Simulation summary

TaNb2 (C2/m), +1% uniaxial strain along [100] / MS1 / theoretical band gap: 0.00 eV
TaNbSi2P2 (P4mm) / AM05 / volume: 14.7 Å³ per atom
AlNiRuMo (F-43m), on the lattice of TiRuNiAl / r2SCAN / mean distance to the nearest neighbour: 2.580 Å / mean distance from the Mo site to its 8 nearest neighbours: 2.580 Å
Ir3Ru3Ti3CdMg2 (Imm2) / AM05 / volume: 14.6 Å³ per atom
NbZn2Ag (P4/mmm), on the lattice of NbAu2Ag / HSE06 / theoretical band gap: 0.00 eV
Hf2TaNbN4 (P3m1) / r2SCAN / formation energy: -1.54 eV per atom
Ni2Ir3Co3Si4 (I-42m) / r2SCAN+rVV10 / density of states within about 0.4 eV of the Fermi level: 0.779 states/eV per atom / energy of mixing from Ir3NiSi2 and Co3NiSi2 in the P-4m2 structure: 26.63 meV/atom
ZnMgHg4SeTe5 (Cm) / HSE06 / formation energy: -0.48 eV per atom